Calculated properties

DFT (r2SCAN) gives Sc5Ir4Al [P4/mmm] a mean atomic volume of 17.1 A^3/atom.
DFT (r2SCAN) gives NaGaGe2O6 clinopyroxene an elastic constant C11 of 198 GPa, an elastic constant C12 of 62.0 GPa, an elastic constant C13 of 61.9 GPa, an elastic constant C22 of 173 GPa, an elastic constant C23 of 67.0 GPa and an elastic constant C33 of 206 GPa.
DFT (r2SCAN) predicts that La6RhPd3 [P21/c] has a 4d orbital population per Pd atom (occupied states) of 9.2 and a centre of gravity of the occupied Pd 4d states with respect to the Fermi energy of -3.57 eV.
DFT (r2SCAN) predicts that Rb2AlHF4 [P4/mmm] has a mn* parallel to the (001) plane of 0.98 m_0 and a me* along c of 1.9 m_0.
DFT (r2SCAN) gives Pd4AuAs [C2/m] a Re(ε) at 633 nm of -5.4 and an imaginary part of the dielectric constant at a wavelength of 633 nm of 21.
DFT (r2SCAN) predicts that orthorhombic ruthenium sesquisilicide has a ⟨V_Bader⟩(Ru) of 16.8 Å³ and a ⟨V_Bader⟩(Si) of 11.6 Å³.
r2SCAN+rVV10 gives LiTlTeSe3 [Cmcm] an electric field gradient (EFG) Vzz at tellurium nuclei of -6.44 ×10²¹ V/m² and a Te-site field-gradient asymmetry parameter of 0.51.
r2SCAN+rVV10 predicts that TlYSiS4 [P21/m] has a formation enthalpy of -1.36 eV/atom.